Within BLYP, a neutral Ag interstitial in SrAg4Ge2 (space group P2/m) (28-atom cell, from the pure elements) (remark: doubtful: it includes the strain energy of another functional's geometry) is found to have a defect formation energy of 2.57 eV.

Within MACE-MPA-0 (machine-learned potential), a neutral Va_S center (site 1 of 3) in ordered ZnS0.75Te0.25 (space group R3m, rhombohedral) (32-atom cell, from the pure elements) is found to have a defect formation energy of 3.73 eV.

Within SevenNet-l3i5+D3(BJ) (machine-learned potential), a sheet of MgSnSi2O6 (space group R3) (1 layer) is found to have an energy of formation of -2.33 eV per atom.

Within HISS, V3PO7(11-20) surface (space group R3m, rhombohedral) (4.0 Å film) is found to have a net moment of 0.55 μB per atom.

Within HSE12, a 2D sheet of ThSe2Cl2 (space group C2/m, monoclinic) (3 layers) is found to have an electron affinity of 4.03 eV.

A Zr_La center in BaLa2MnS5 (space group I4/mcm, tetragonal) (1 in 8) was studied in DFT (PBEsol) (remark: not the ground state), where its net spin moment of the cell equals 19 μB and its largest spin moment on one atom equals 3.728 μB.

CsSrF3 (space group R-3c, rhombohedral) was studied in DFT (r2SCAN), where its lattice constant a equals 6.746 Å and its lattice constant c equals 16.33 Å.

Within DFT (r2SCAN), a Mn_Sc center in YSc2Pt9 (space group P4/mmm, tetragonal) (1 in 4) is found to have a substitution energy of 2.66 eV.

GdPd2O4 (space group I4_1/a, tetragonal) was studied in DFT (r2SCAN), where its density of states within about 0.4 eV of the Fermi level equals 0.483 states/eV per atom, its spin polarisation near the Fermi level equals 3.63 % and its largest spin moment on one atom equals 6.931 μB.

Within hybrid DFT (HSE06), a Nb_Sc center in YScPt2 (space group Fm-3m, cubic) (1 in 8) is found to have a density of states within about 0.4 eV of the Fermi level of 0.472 states/eV per atom.

Hf3Zr2TaN6 (space group P3m1) was studied in r2SCAN+rVV10, where its density of states within about 0.4 eV of the Fermi level equals 0.266 states/eV per atom.

The (110) surface of CoPdNi2 (space group P4/mmm) (3.6 Å film) was studied in DFT (r2SCAN), where its mean distance to the nearest neighbour equals 2.382 Å, its distance between the film's outermost nuclei equals 2.050 Å and its shortest distance between two atoms equals 2.320 Å.

Within hybrid DFT (HSE06), Hf2MoPt (space group Fm-3m, cubic) is found to have a density of states within about 0.4 eV of the Fermi level of 0.287 states/eV per atom.

Within rVV10, MnGeCl4 (space group C2/m) is found to have a bulk modulus of 24 GPa.

FeIr2Ga4 (space group C2/m, monoclinic) was studied in HISS, where its computed band gap equals 0.00 eV.

A S_Te center in Hf3TiSe6Te2 (space group P2/m, monoclinic) (1 in 4) was studied in HSE12s (remark: doubtful: the cells may differ in a second way, such as a distortion that only some of them made, so their differences needn't come from the stated change), where its density of states within about 0.4 eV of the Fermi level equals 0.110 states/eV per atom.